Simulation summary

rev-vdW-DF2 predicts that AgIn4 [R-3m] has a DOS within ~0.2 eV of EF of 0.457 states/eV per atom.
WC gives Ag3BiSe4 [Pc] (remark: doubtful: it includes the strain energy of another functional's geometry) a heat of formation of 0.09 eV/atom.
HSE06 gives PbZn3SSe3 [Pmm2] (under uniaxial strain of +0.5% in the [010] direction) a longest Zn bond length in the first coordination shell of 2.685 Å.
HSEsol predicts that C4HClN2S2 [P2_1/c] has a computed smallest direct gap of 2.348 eV.